First-principles data

Formula  Symmetry  Case  Theory  Remark  Result
NbGe2  P3212  Au substituting for Ge, 1 in 18  HSE06  -  electronic DOS in a window of about ±0.4 eV centered on the Fermi energy 0.262 states/eV per atom
(0001)-oriented hexagonal Cu3In surface  P6_3/mmc, hexagonal  10.7 Å thin film  r2SCAN+D3(BJ)  -  work function 4.67 eV
tetragonal Nb5Te4  I4/m, tetragonal  I at the Te position (I_Te), substitution level 1/12  r2SCAN-L  doubtful: it includes the strain energy of another functional's geometry  substitution energy 0.14 eV
tetragonal UPTe  I4/mmm, tetragonal  neutral vacant P site (Va_P), simulation box of 30 atoms  PBEsol  -  mean outward displacement of first-shell atoms from the defect site -0.031 Å; maximum change in position of a host atom 0.177 Å
(11-20)-oriented rhombohedral BaMgAuZn surface  R3m, rhombohedral  9.4 Å thin film  HSE12s+SOC  doubtful: it includes the strain energy of another functional's geometry  surface energy per unit area 0.66 J/m2
tetragonal AgLiCdSiSe4  I-4, tetragonal  -  HSE06  -  atomic volume 24.9 Å3/atom
(10-11)-oriented trigonal Li2CeN2 surface  P-3m1, trigonal  10.7 Å thin film  N12  -  valence band maximum below the vacuum level 2.90 eV
rhombohedral Hf3Zr4N7  R3, rhombohedral  S at the N position (S_N) (site 2 of 3), substitution level 1/14  r2SCAN  -  electronic DOS in a window of about ±0.4 eV centered on the Fermi energy 0.331 states/eV per atom
Cr3Ge  Pm-3n  Au substituting for Cr, 1 in 24  HSE06  -  electronic DOS in a window of about ±0.4 eV centered on the Fermi energy 0.544 states/eV per atom
RbNaPb2As2  P3m1  -  MACE-MPA-0 (machine-learned potential)  -  elastic tensor component C44 10.57 GPa; polycrystalline Poisson's ratio ν (Hill average) 0.302; longitudinal wave velocity of the polycrystalline aggregate 2.509 km/s; transverse wave speed c_T in a polycrystalline solid 1.337 km/s; Debye temperature Θ_D from the average sound velocity 138.0 K
Bi2SbGaTe6  -  As at the Te position (As_Te) (site 5 of 6) in a sheet, substitution level 1/12  r2SCAN  -  a-axis length 4.122 Å; b lattice parameter 7.487 Å; thickness t measured between outermost atomic centres 8.035 Å; average of the 3 shortest interatomic distances from the doping site 2.781 Å; change in the in-plane area per atom -2.685 %
tetragonal Ba2Ag2SeTeF2  P4mm, tetragonal  S at the Se position (S_Se), substitution level 1/4  r2SCAN+D4  doubtful: it includes the strain energy of another functional's geometry  substitution energy -0.04 eV
trigonal Ca3YAl8  P3m1, trigonal  Sc at the Ca position (Sc_Ca) (next to 12 Al and 4 Ca), substitution level 1/9  r2SCAN  -  electronic DOS in a window of about ±0.4 eV centered on the Fermi energy 0.501 states/eV per atom
rhombohedral MgLaSc2Pd4  R-3m, rhombohedral  Hf at the Sc position (Hf_Sc), substitution level 1/8  PET-OMAD-S (machine-learned potential)  -  substitution energy 0.47 eV
monoclinic HfSnS3Te  Cm, monoclinic  -  rev-vdW-DF2  -  electronic DOS in a window of about ±0.4 eV centered on the Fermi energy 0.112 states/eV per atom
monoclinic In4BSb5  Cm, monoclinic  neutral vacant Sb site (Va_Sb) (next to 1 B), 30 atoms per supercell, pure elements as reference  SevenNet-0 (machine-learned potential)  -  ΔE_f 1.13 eV
triclinic Al3GaPAs2Sb  P1, triclinic  -  optB88-vdW  -  atomic volume 24.8 Å3/atom
(10-10)-oriented trigonal Ta4Nb5 surface  P-3m1, trigonal  16.1 Å thin film  HSE06  -  electronic DOS in a window of about ±0.2 eV centered on the Fermi energy 1.079 states/eV per atom
L12 Mn3Sb  -  -  PBEsol  -  electronic DOS in a window of about ±0.2 eV centered on the Fermi energy 0.383 states/eV per atom; ⟨v_F⟩ 2.352 10⁵ m/s; spin polarization near E_F -7.44 %; maximum spin magnetic moment on a single atom 2.007 μ_B
rhombohedral Ti5Al2C3  R-3m, rhombohedral  Si at the Al position (Si_Al), substitution level 1/8  r2SCAN  -  a-axis length 3.063 Å; unit-cell edge length c 48.15 Å; average of the 12 shortest interatomic distances from the doping site 2.945 Å; per-atom volume change ΔV/V_0 -0.825 %
B2 iron monoaluminide  -  Pt at the Fe position (Pt_Fe), doped with 6.25% platinum  PBEsol+DMFT  doubtful: the result may owe much to the strain of another method's geometry  largest persistent d-electron local moment in the paramagnet 0.832 μ_B; largest instantaneous d-shell magnetic moment 1.841 μ_B
CsZnI3  C2/m  (110) surface, 8.2 Å film  TASK  -  valence band maximum below the vacuum level 6.39 eV
monoclinic Ag2ZnSiO4  Pc, monoclinic  -  HSE06  -  average distance from Si to its 4 nearest neighbors 1.638 Å
H2HgNCl  Pmma  neutral H interstitial, 40-atom cell  rVV10  -  computed largest gap near E_F 1.357 eV; computed E_gap (HOMO-LUMO) 0.089 eV